Simulation summary

When In<sub>3</sub>V<sub>3</sub>N<sub>8</sub> (Pm, #6) (+3.6% biaxial strain in the (001) plane) is calculated with DFT (PBE), the average volume per atom is 15 Å³ per atom.